DFT results

With transition-state theory on PBEsol with r²SCAN+rVV10's prefactor, we obtain for an isolated Cu adatom on Cu(110) biaxially stretched by 3% (remark: not checked against measurements) a surface-diffusion hop rate per path, second-lowest-barrier direction, 25 °C of 5e-10 s⁻¹, a surface-diffusion hop rate per path, second-lowest-barrier direction, 100 °C of 1.2e-05 s⁻¹, a surface-diffusion hop rate per path, second-lowest-barrier direction, 250 °C of 1.2 s⁻¹ and a surface-diffusion hop rate per path, second-lowest-barrier direction, 400 °C of 670 s⁻¹.

With HSE06 on r²SCAN geometries, we obtain for an O atom (bonded to 4 In; 2.91 Å from the defect) at an O vacancy (charge 0; the missing O was bonded to 3 In and 1 Ga; nearest metals Ga at 1.6 Å, In at 1.8 Å, In at 2.4 Å, In at 2.7 Å and In at 3.4 Å) in amorphous indium gallium zinc oxide with an atomic ratio of In:Ga:Zn = 3:1:1 (remark: such values missed their lab check; a learned potential made the glass) a ¹⁷O quadrupolar coupling constant C_Q of 4.05 MHz.

With detailed balance with unit sticking on RPBE//rev-vdW-DF2, we obtain for RhF4 adsorbed on RhSi(011) (MnP type, b < a < c setting) with Si termination (remark: the same calculation in rev-vdW-DF2 missed its lab check on binding energies) a log₁₀ of the desorption rate coefficient in s⁻¹ at 200 °C of -30.1, a log₁₀ of the desorption rate coefficient in s⁻¹ at 300 °C of -21.7 and a log₁₀ of the desorption rate coefficient in s⁻¹ at 400 °C of -15.9.

Calculations on the product complex of the gas-phase protolysis Ir(C2H4)2Cp + N2H4 → Ir(NH2NH)(C2H4)2 + CpH (2S+1 = 1) with PW6B95-D3(BJ)//ωB97X-D3(BJ) (remark: not checked against measurements) yield a ΔH(298 K) relative to separated reactants of 67.3 kJ mol⁻¹.

Calculations on an O vacancy with added 2 H (charge +2; 0.1 Å into the amorphous InGaZn4O7 from the interface; nearest its centre are H at 0.8 Å, H at 1.4 Å and O at 2.0 Å) in a stack of HfO2 on InGaZn4O7 (both amorphous) with PBEsol on HSE06 geometries (remark: atoms' shifts narrowly missed their lab check; one small model of the interface; includes a wider rearrangement of the stack) yield an initial-state contribution to the defect-induced O 1s binding-energy shift of an atom 3.5 Å from the defect's center of 0.19 eV, an initial-state contribution to the defect-induced O 1s binding-energy shift of an atom 3.6 Å from the defect's center of 0.14 eV, an initial-state contribution to the defect-induced Hf 4f binding-energy shift of an atom 3.6 Å from the defect's center of 0.35 eV, an initial-state contribution to the defect-induced Zn 2p binding-energy shift of an atom 3.6 Å from the defect's center of -0.09 eV, an initial-state contribution to the defect-induced O 1s binding-energy shift of an atom 4.1 Å from the defect's center of 0.22 eV and an initial-state contribution to the defect-induced Hf 4f binding-energy shift of an atom 4.5 Å from the defect's center of 0.09 eV.

Calculations on CH3CHC(O)CCHCHC(ads) → CH3CC(O)CCHCHC(ads) + H(ads) on the Ir(111) surface with RPBE//rev-vdW-DF2 (remark: not checked against measurements) yield a reaction energy E_rxn, non-interacting separate adsorbates of -0.05 eV.

Calculations on octylphosphonic acid adsorbed on pristine TiN(100) (supercell area of 1.78 nm²) with r²SCAN+rVV10 (remark: crowded by its periodic images; the adsorbed molecule has all but reacted) yield a nearest-neighbour distance from the molecule's P to surface N of 1.66 Å, a nearest-neighbour distance from the molecule's O to surface Ti of 2.10 Å, a nearest-neighbour distance from the molecule's H to surface N of 2.38 Å, a percentage elongation of the most stretched P-O bond of the adsorbate of 16 % and a total Bader charge of the adsorbed molecule of -0.10 e.

With transition-state theory on ωB97M-V//r²SCAN+rVV10, we obtain for the reaction O-[C3H9Si]* + MoO2Cl2 → O-MoOCl2(O[C3H9Si])* at a full inhibitor layer of chlorotrimethylsilane (bound by SiMe3Cl + H* → SiC3H9* + HCl; 2.7 per nm²) on non-crystalline Al2O3 with 7.2 surface OH groups per square nanometer (1.11 nm² supercell, gas pressure 10 Pa) (remark: not checked against measurements; one patch of a glass that a learned potential made; the product can fall back, so it assumes a further step that takes 1 s; the slab has a lower form; with estimated vibrations) a log10 of the site-normalised net rate (s⁻¹) at 250 °C, parallel reactions not considered of -10.0, a log10 of the site-normalised net rate (s⁻¹) at 400 °C, parallel reactions not considered of -10.8 and a log10 of the site-normalised net rate (s⁻¹) at 550 °C, parallel reactions not considered of -11.5.

With DFT (r2SCAN), we obtain for an O atom (bonded to 1 In, 1 Ga and 1 Zn; to 1 In, 1 Ga and 2 Zn without the defect; 3.55 Å from the defect) at interstitial H (charge +1; as a hydroxyl; nearest metals Ga at 2.4 Å, Ga at 2.4 Å, Zn at 2.4 Å, Ga at 2.7 Å and Zn at 2.8 Å) in amorphous indium gallium zinc oxide with an atomic ratio of In:Ga:Zn = 1:2:1 (remark: not checked against measurements; a learned potential made the glass; without the cell's charged background, about 0.2 eV higher per unit of positive charge; with the core hole its sign may differ) an O 1s BE shift (initial state only) vs. mean O BE of the defect-free film of -0.28 eV and an initial-state O 1s core-level binding energy shift relative to the same atom in the defect-free structure of -0.26 eV.

With DFT (PBEsol), we obtain for monoclinic Hf0.5Zr0.5O2 of space group P21/c doped with Y (12.5% of cation sites) and Ti (6.25% of cation sites), compensated by vacancies on 3.12% of O sites (zero pressure, one Hf13Zr13Y4Ti2O62 SQS) (remark: not checked against measurements) a shortest pseudocubic lattice parameter of 5.157 Å, an intermediate axis length of the pseudocubic unit cell of 5.212 Å and a length of the longest pseudocubic cell edge of 5.280 Å.

Calculations on an O atom (neighbours In at 2.05 Å (which has 6 O), In at 2.11 Å (5 O), In at 2.20 Å (6 O)) in amorphous indium gallium zinc oxide with an atomic ratio of In:Ga:Zn = 3:1:2 (pristine, quenched model 3, 1 eV broadening, energies calibrated against the measured ZnO peak) with r²SCAN with a full core hole (remark: not checked against measurements; a learned potential made the glass) yield a peak absorption cross section at the oxygen K edge (1st peak out of 3) of 1.13 Mb, an oxygen K-edge photoabsorption cross section at peak 2 of 3 of 0.74 Mb and a photoabsorption cross-section σ at the 3rd of 3 O K-edge peaks of 0.64 Mb.

Calculations on Si on Sb's site at the antiphase boundary on (110) in GaSb (space group F-43m) (charge -1) with HSE06 on r²SCAN geometries (VASP) (remark: not checked against measurements) yield an E_seg at the site nearest the fault plane, negative for binding of -0.123 eV.